DFT results

16-formula-unit rock-salt MgO supercell with 4 Y_Mg and 2 V_Mg, lowest arrangement found, stress-free, space group C2, pseudocubic axes a ≤ b ≤ c, single domain at 0 K and fixed strain by r²SCAN+rVV10 with PBEsol's Born charges and ε∞ (remark: this method missed its lab check; r2SCAN+rVV10 misses the rise in permittivity seen in real (Be,Mg)O films) => lowest principal static permittivity 11.1, middle principal static permittivity 28.9, highest principal static permittivity 32.3
perovskite SrZrO3 with 1 Bi_Sr and 1 Na_Sr substitutions in 8 formula units, lowest arrangement found, stress-free, space group P1, pseudocubic axes a ≤ b ≤ c, single domain at 0 K and fixed strain by PBEsol (remark: the same calculation in r2SCAN+rVV10 missed its lab check; functionals give different space groups; the cell is polar, so this may be a frozen ferroelectric's response) => lowest principal static permittivity 41.9, middle principal static permittivity 48.2, highest principal static permittivity 64.0
PbTiO3 in its perovskite form, (111) film at 0% biaxial strain, space group Cm, pseudocubic axes a ≤ b ≤ c, single domain at 0 K and fixed strain by LDA (remark: the same calculation in r2SCAN+rVV10 missed its lab check; the cell is polar, so this may be a frozen ferroelectric's response) => lowest principal static permittivity 38.5, middle principal static permittivity 393, highest principal static permittivity 530
rock-salt MgO with 2 Al for Mg and 2 N for O in 16 formula units, lowest arrangement found, stress-free, space group Fmmm, pseudocubic axes a ≤ b ≤ c, single domain at 0 K and fixed strain by LDA (remark: the same calculation in r2SCAN+rVV10 missed its lab check; r2SCAN+rVV10 misses the rise in permittivity seen in real (Be,Mg)O films) => lowest principal static permittivity 11.4, middle principal static permittivity 11.9, highest principal static permittivity 12.0
perovskite BaTiO3 with 1 La for Ba and 1 Sc for Ti in 8 formula units, one quasi-random cell, stress-free, space group R3m, pseudocubic axes a ≤ b ≤ c, single domain at 0 K and fixed strain by r²SCAN+rVV10 with PBEsol's Born charges and ε∞ (remark: this method missed its lab check; the cell is polar, so this may be a frozen ferroelectric's response) => lowest principal static permittivity 35.2, middle principal static permittivity 62.1, highest principal static permittivity 62.1
8-formula-unit SrTiO3 perovskite supercell with 2 Nd substituted for Sr and 2 Al for Ti, one quasi-random cell, stress-free, space group Cm, pseudocubic axes a ≤ b ≤ c, single domain at 0 K and fixed strain by PBEsol (remark: the same calculation in r2SCAN+rVV10 missed its lab check; functionals disagree on whether it's polar; the cell is polar, so this may be a frozen ferroelectric's response; omits the quantum motion that keeps real SrTiO3 non-polar) => lowest principal static permittivity 100, middle principal static permittivity 145, highest principal static permittivity 188
Sn-substituted perovskite SrHfO3 (2 Sn on Hf sites per 8 formula units), one quasi-random cell, stress-free, space group P21/m, pseudocubic axes a ≤ b ≤ c, single domain at 0 K and fixed strain by r²SCAN+rVV10 with PBEsol's Born charges and ε∞ (remark: this method missed its lab check) => lowest principal static permittivity 21.2, middle principal static permittivity 24.7, highest principal static permittivity 25.0
NaTaO3 in its perovskite form, (111) film at +2% biaxial strain, space group P21/c, pseudocubic axes a ≤ b ≤ c, single domain at 0 K and fixed strain by LDA (remark: the same calculation in r2SCAN+rVV10 missed its lab check; the soft mode is very sensitive to the pseudopotentials) => lowest principal static permittivity 125, middle principal static permittivity 192, highest principal static permittivity 238
TiO2:Zn,Sb (rutile, 1 Zn_Ti + 2 Sb_Ti in 16 f.u.), lowest arrangement found, stress-free, space group Fmm2, the ideal rutile cell's axes a ≤ b, single domain at 0 K and fixed strain by LDA (remark: the same calculation in r2SCAN+rVV10 missed its lab check; the rutile cell can't hold a distortion that may lower it; a very soft mode makes the permittivity uncertain along one axis; functionals disagree on whether it's polar; undoped rutile TiO2 comes out much too soft) => lowest principal static permittivity 463, middle principal static permittivity 520, highest principal static permittivity 940